Simulation summary

Calculations on a Zn atom (bonded to 4 O at 1.96 to 1.99 Å) in amorphous In-Zn oxide (In:Zn = 1:5) (defect-free, quenched sample 5) with r²SCAN (remark: such values missed their lab check; a learned potential made the glass) yield a nuclear quadrupole coupling constant C_Q of ⁶⁷Zn of 25.5 MHz and a quadrupolar asymmetry parameter η_Q of 0.27.